Computed values

Q: What does r²SCAN on r²SCAN+rVV10 geometries give for the reaction Hf-O + H2 → Hf-H + H-O of one molecule with one Hf-O bond in amorphous HfO<sub>2</sub> network (at one 2.2 Å bond picked as typical, with the attacked Hf bonded to 8 O, and the leaving O to 3 Hf at angles of 103° and 144° to the bond) (remark: barely checked against measurements; a learned potential made the glass; other bonds change too; probably about 0.2 eV too low, to judge by coupled cluster on molecules; the search is unsure in glasses with a metal; the attacked bond doesn't fully break; a higher saddle may lie on the way)?
A: The TS energy (relative to the isolated molecule and bare glass) is 2.76 eV.